| compound | symmetry | functional | remark | result |
|---|---|---|---|---|
| Pd3P2S8 (palladium thiophosphate) | P-3m1 | r2SCAN | - | directionally averaged hole effective mass (harmonic mean) 1.233 m0 |
| BaF6PbSr | P3m1 | PBEsol | doubtful | directionally averaged hole effective mass (harmonic mean) 5.156 m0 |
| ordered Ga0.25Sc0.25Al0.5N | Pm | PBE | - | directionally averaged hole effective mass (harmonic mean) 2.927 m0 |
| ScAl3O6 | Cm | PBEsol | - | directionally averaged hole effective mass (harmonic mean) 2.148 m0; largest normal-mode wavenumber at the simulation cell's Brillouin-zone center 818.6 cm^-1 |
| CdHgS3Zn | P3m1 | PBEsol | - | directionally averaged hole effective mass (harmonic mean) 0.185 m0; Voigt–Reuss–Hill shear modulus 19.91 GPa; Young's modulus (Voigt–Reuss–Hill average) 54.17 GPa; elastic stiffness coefficient c11 92.35 GPa; elastic stiffness coefficient c12 47.54 GPa |
| ordered Cd0.8Zn0.2Se0.6S0.4 | Cm | PBEsol | - | directionally averaged hole effective mass (harmonic mean) 0.203 m0; ΔE_mix vs. Cm Cd4ZnS5 and Cm Cd4ZnSe5 7.584 meV atom⁻¹ |
| Ba4Cl3F5 | Pm | PBEsol | doubtful | directionally averaged hole effective mass (harmonic mean) 2.903 m0 |
| SrPbTi2O6 | I-42m | r2SCAN | doubtful | directionally averaged hole effective mass (harmonic mean) 1.074 m0 |
| Bi2Ge2Se5 | Cm | PBEsol | - | directionally averaged hole effective mass (harmonic mean) 0.258 m0 |
| ordered Ge1.5Sn1.5N4 | Pm | PBEsol+D3 | doubtful | directionally averaged hole effective mass (harmonic mean) 0.980 m0 |
| Cd4MgS6Zn | Pm | BLYP | - | directionally averaged hole effective mass (harmonic mean) 0.434 m0 |
| Mg2SiGeAs4 | I-4 | PBEsol | - | directionally averaged hole effective mass (harmonic mean) 0.197 m0; Voigt–Reuss–Hill shear modulus 25.94 GPa; Young's modulus (Voigt–Reuss–Hill average) 67.97 GPa; largest normal-mode wavenumber at the simulation cell's Brillouin-zone center 381.4 cm^-1; ΔE_mix vs. I-42d MgGeAs2 and I-42d MgSiAs2 -0.442 meV atom⁻¹; Poisson's ratio (Voigt–Reuss–Hill average) 0.310 |
| InP3O9 | Cc | PBE | doubtful | directionally averaged hole effective mass (harmonic mean) 3.449 m0 |
| InGaAl2O6 | Cm | PW91 | - | directionally averaged hole effective mass (harmonic mean) 2.708 m0 |
| SnGeSe4 | C2/m | r2SCAN | doubtful: the gap is so narrow that the bands may be inverted | directionally averaged hole effective mass (harmonic mean) 0.632 m0 |
| As2S6Zr | P42/m | PBE | doubtful | directionally averaged hole effective mass (harmonic mean) 0.832 m0 |